First-principles data

Within AMSET without the carriers' screening of phonons (r²SCAN's bands fitted to HSE06's, with spin-orbit coupling), Cu2MgGeSe4 (No. 121) is found to have a Seebeck coefficient with 10¹⁹ electrons per cm³ at 900 K by AMSET of -232 μV/K, a rate at which polar phonons scatter electrons in the pure crystal at 900 K of 48.9 per ps and a share of polar phonons in the pure crystal's scattering of electrons at 900 K of 90 %.
CsNa6Hg4 (P-6m2) was studied in r2SCAN, where its volume equals 31.8 Å³ per atom.
Within r2SCAN, AgAsS (No. 62) is found to have a formation energy of -0.12 eV per atom.
Within an optimally tuned hybrid with spin-orbit coupling, defect chalcopyrite CdGa2S4 is found to have a calculated band gap of 3.78 eV. Experimentally, CdGa2S4 (I-4) has a band gap of 3.44 eV (298 K, direct; nature of gap disputed, absorption).
Within r²SCAN+rVV10, a Li2TaN2F(0001) slab (No. 164) (remark: may be polar) is found to have a surface energy of 2.43 J/m².
Within phonons alone in r²SCAN, at 300 K, YAu (No. 63) is found to have a mean free path of electrons at 300 K in r2SCAN of 6.0 nm.
Within phonons at Γ and the response to a field (r²SCAN+rVV10), ordered W0.875Mo0.125Se2 (No. 187) is found to have a static permittivity, as AMSET was given it of 12.0 and a polar phonon's effective energy of 34 meV.
AsHS2 (No. 9) was studied in TASK, where its calculated excess of the least direct gap over the band gap in TASK equals 0.00 eV.